| Crystal | Space group | System | Theory | Remark | Result | lab value |
|---|---|---|---|---|---|---|
| Ca$_4$Sn$_2$N | - | (001)-oriented film, about 7 Å thick (on the ordered crystal's own axes), with Mg for the outermost Ca | PBEsol | - | mean nearest-neighbour (NN) spacing 2.505 Å; vertical distance between the top and bottom atoms 4.297 Å; separation between a replacement atom and the closest atom in the rest of the thin film 2.081 Å | - |
| VNi$_3$ | Pmmn, No. 59 | (001) surface plane, 8.7 Å film | r2SCAN | - | mean nearest-neighbour (NN) spacing 2.409 Å; extent of the slab's atomic coordinates along the surface normal 7.112 Å; minimum distance between any two atoms 2.365 Å | - |
| W$_5$Mo | C2/m, No. 12 | (110) surface plane, 9.0 Å film | PET-OMat-S (machine-learned potential) | - | surface energy 3.52 J m⁻² | - |
| Hf2ZrC2 | R-3m | B substituting for C, 1 in 14 | r2SCAN | - | length of lattice vector a 3.316 Å; unit-cell parameter c 24.11 Å; average distance from the dopant site to its 6 nearest neighbors 2.358 Å; relative variation of the volume per atom 0.743 % | - |
| pyrite-type PbO2 | Pa-3 | (110) surface, 5.7 Å film | HSE06 | doubtful: it includes the strain energy of another functional's geometry | surface energy 1.09 J m⁻² | - |
| BiAs$_3$Se$_6$ | P2$_1$/m, No. 11 | - | HSE06 | - | m$_e$* 0.17 mₑ | - |
| WMoSe$_2$Te$_2$ | C2/m, No. 12 | - | SevenNet-l3i5+D3(BJ) (machine-learned potential) | without LO-TO splitting | ω$_{max}$(Γ) 306 cm^-1 | - |
| La$_3$Rh$_2$In$_3$ | P-62m, No. 189 | (10-10) surface plane, 13.2 Å film | vdW-DF-cx | - | density of electronic states g(E) within roughly 0.2 eV on either side of the Fermi level 0.675 states/eV per atom | - |
| Li4Si2TeSe4S | Cm | - | HSE06 | - | m$_e$* 0.58 mₑ | - |
| θ-Al$_2$O$_3$ | C2/m, No. 12 | point defect Re$_{Al}$ (4-fold site), 12.5% Re | v2-sregTM | - | net spin magnetic moment per cell 2.006 μB; largest on-site spin moment 1.635 μB | - |
| L12 Ni3Fe | Pm-3m | Au substituting for Ni, 1 in 24 | BEEF-vdW | - | density of electronic states g(E) within roughly 0.4 eV on either side of the Fermi level 0.911 states/eV per atom; spin polarization around the Fermi energy -65.27 %; net spin magnetic moment per cell 37.34 μB; largest on-site spin moment 2.908 μB | - |
| CmCl3 | P63/m | (0001) surface, 8.2 Å film | optPBE-vdW | - | E$_{vac}$ − E$_{CBM}$ 4.47 eV | - |
| Tl$_4$ZrS$_4$ | C2/m, No. 12 | point defect Cs$_{Tl}$ (4-fold site), 1 in 12 | HSE06 | - | calculated maximum bandgap in the neighbourhood of the Fermi energy 1.951 eV; calculated energy gap between occupied and unoccupied states 1.951 eV | - |
| AgCu$_2$PS$_4$ | Pmn2$_1$, No. 31 | point defect Ti$_{P}$, 1 in 4 | r2SCAN | - | length of lattice vector a 7.602 Å; unit-cell edge length b 6.338 Å; unit-cell parameter c 6.243 Å; average distance from the dopant site to its 4 nearest neighbors 2.271 Å; relative variation of the volume per atom 1.835 % | - |
| Mo$_2$Re$_2$S$_7$Se | Pm, No. 6 | point defect V$_{S}^{0}$ (site 1 of 7), 24-atom cell, from the pure elements | r²SCAN+D3(BJ)-ATM | - | formation energy E$_f$ 1.72 eV | - |
| Ge2C | I41/amd | (110) surface, 14.7 Å film | HSE06 | - | work function 5.08 eV | - |
| Ag2ClBr | Fmm2 | (100) surface, 5.6 Å film | HSE06 | - | mean nearest-neighbour (NN) spacing 2.571 Å; extent of the slab's atomic coordinates along the surface normal 3.891 Å; minimum distance between any two atoms 2.450 Å | - |
| Pd$_6$Al | R-3, No. 148 | - | SevenNet-0 (machine-learned potential) | - | elastic stiffness constant C$_{11}$ 209.6 GPa; elastic stiffness constant C$_{12}$ 143.6 GPa; elastic stiffness constant C$_{13}$ 136.8 GPa; elastic stiffness constant C$_{33}$ 227.8 GPa; elastic stiffness constant C$_{44}$ 17.49 GPa; maximum zone-centre vibrational frequency of the computational cell 174.0 cm^-1 | - |
| ZrMn$_4$In | F-43m, No. 216 | point defect Ti$_{Zr}$, 1 in 4 | PBEsol+DMFT | - | highest long-lived on-site d-electron moment in the paramagnetic (PM) phase 1.124 μB; largest unscreened (instantaneous) d-shell local moment 2.308 μB | - |
| TiBi$_2$ | I4/mcm, No. 140 | (101) surface plane, 8.9 Å film | r2SCAN | - | work function 4.04 eV | - |
| CuB2C8N8 | C2/m | two-dimensional (2D) nanosheet, 1L nanosheet | SOGGA | - | ionisation energy 8.65 eV | - |
| MgTa4Rh5 | P4/mmm | (110) surface, 8.2 Å film | r2SCAN | - | density of electronic states g(E) within roughly 0.2 eV on either side of the Fermi level 0.925 states/eV per atom | - |
| Sr$_4$Hf$_3$TiO$_{11}$ | Pm, No. 6 | - | r2SCAN | - | formation energy per atom -3.42 eV atom⁻¹ | - |
| ZnTe | P-1 | - | HSE06 | - | calculated energy gap 2.11 eV | ZnTe (zinc blende, F-43m): band gap 2.25 eV |
| NbPd$_8$ | I4/mmm, No. 139 | (100) surface plane, 4.1 Å film | SevenNet-l3i5 (machine-learned potential) | - | surface energy 1.59 J m⁻² | - |
| Zr$_2$Sn$_3$S$_{10}$ | P-3m1, No. 164 | point defect V$_{Sn}^{0}$ (site 1 of 2), 45-atom cell, from the pure elements | rVV10 | - | formation energy E$_f$ 2.82 eV | - |
| Cs$_4$CrTe$_4$ | I-42m, No. 121 | (110) surface plane, 5.3 Å film | HSE06 | doubtful: the step to a band edge, which was taken from another method's bands, may not hold here | E$_{vac}$ − E$_{CBM}$ 2.85 eV | - |
| Sr$_2$AgAl | P2$_1$/m, No. 11 | (010) surface plane, 4.7 Å film | PBEsol | - | calculated energy gap 0.00 eV | - |
| VCrB$_2$ | Amm2, No. 38 | point defect W$_{V}$, 1 in 7 | PBEsol | - | substitution energy E$_{sub}$ 1.06 eV | - |
| BaSn$_2$Te$_3$ | Pmc2$_1$, No. 26 | point defect V$_{Ba}^{0}$, 24-atom cell, from the pure elements | HSE06 | doubtful: it includes the strain energy of another functional's geometry | formation energy E$_f$ 4.84 eV | - |
| Hf$_2$TaNb$_3$C$_6$ | P-3m1, No. 164 | point defect Ta$_{Hf}^{0}$, 36-atom cell | TM | - | density of electronic states g(E) within roughly 0.4 eV on either side of the Fermi level 0.315 states/eV per atom | - |
| Ag$_2$Cu | P-3m1, No. 164 | point defect Ag$_{Cu}^{0}$ (12-fold site), 36-atom cell, Cu-rich | PBEsol | - | formation energy E$_f$ -0.23 eV | - |